Simulation summary

a-Si3N4 slab terminated by NH2 (4.3 nm⁻²) and NH (4.3 nm⁻²), bis(cyclopentadienyl)dimethylhafnium adsorbed on a full inhibitor layer of acetylacetone (enol) (bound by Hacac + NH2* → C5H7O2* + NH3; 3.4 per nm²), less one molecule per cell,, 1.16 nm² cell
functional: transition-state theory on HSE06-D3(BJ)//r2SCAN+rVV10
remark: not checked against measurements; one patch of a glass that a learned potential made; the slab has a lower form; with estimated vibrations
E_a(molecular desorption, 250 °C) in the Arrhenius rate law: 0.68 eV
common logarithm of k_des in s⁻¹ for the molecularly adsorbed species leaving intact at 150 °C: 9.6
common logarithm of k_des in s⁻¹ for the molecularly adsorbed species leaving intact at 250 °C: 11.2
common logarithm of k_des in s⁻¹ for the molecularly adsorbed species leaving intact at 350 °C: 12.3

clean Ag(111), ordered monolayer of the phosphonic acid C4H11O3P (R-PO(OH)2 → RPO3H* + ½ H2, R = butyl)
functional: optB88-vdW on rev-vdW-DF2 geometries
remark: this kind of calculation missed its lab check
grafting density giving the lowest per-molecule energy (of 3.47, 3.97 and 4.63): 3.97 molecules/nm²

atomic O adsorbed on Ru(0001) precovered with 1.9 (Cp) per nm², 1.59 nm² cell
functional: RPBE//rev-vdW-DF2
remark: the same calculation in rev-vdW-DF2 missed its lab check on clean surfaces; the clean surface's cell may differ in width
change in adsorption energy relative to the clean surface (positive = weaker binding): 0.12 eV

orthorhombic NiSi (space group Pnma), Si self-interstitial (Si_i), in an open site, not as a dumbbell, lowest such form found
functional: PBEsol + dilute-defect thermodynamics with r2SCAN vibrations
remark: not checked against measurements
lg c_d at thermal equilibrium, 400 °C, stoichiometric material, c_d per lattice site: -23.8
log10 c_eq (per lattice site) at 400 °C, Ni-rich by 0.2 at.%: -29.0
log10 c_eq (per lattice site) at 400 °C, Si-rich by 0.2 at.%: -17.7

amorphous SiO2 with 4.1 OH per nm², reaction [C2H3O2]* + WF6 → F* + [C2H3O2]WF5 at a full inhibitor layer of acetic acid (bound by AcOH + OH* → C2H3O2* + H2O; 3.4 per nm²), 1.45 nm² cell
functional: optB88-vdW//r2SCAN+rVV10
remark: not checked against measurements; an unconfirmed saddle; one patch of a glass that a learned potential made; the slab has a lower form
transition-state energy relative to the separated reactants: 0.93 eV
reaction barrier from the adsorbed state: 1.44 eV

H/Si(001)-(2×1) with one subsurface Sn atom under the active site, reaction H* + H* → H2(g) (recombinative desorption) at neighbouring atoms of two dimers in one row (Si-H and Si-H), 2.36 nm² cell
functional: transition-state theory on RPBE//r2SCAN+rVV10
remark: r2SCAN+rVV10 missed its lab check on barriers
log₁₀ of the first-order rate constant for barrier crossing at 400 °C, in s⁻¹: -1.1
log₁₀ of the first-order rate constant for barrier crossing at 600 °C, in s⁻¹: 2.6
log₁₀ of the first-order rate constant for barrier crossing at 800 °C, in s⁻¹: 4.9
log₁₀ of the first-order rate constant for barrier crossing at 1000 °C, in s⁻¹: 6.5

SiHCH2CHCH2* fragmentation step giving CH2CHCH2* + SiH* on a CoSi(100) slab with an Co/Si mixed termination
functional: optB88-vdW//rev-vdW-DF2
remark: the same calculation in rev-vdW-DF2 missed its lab check
activation energy from the adsorbed reactant: 1.01 eV

product complex of the gas-phase protolysis Cu(acac)2 + HI → Cu(acac)I + Hacac, doublet; Hacac: acetylacetone (enol), acac: acetylacetonate
functional: PBE0-D3(BJ)//ωB97X-D3(BJ)
remark: not checked against measurements
enthalpy relative to the separated reactants at 298 K: -65.1 kJ mol⁻¹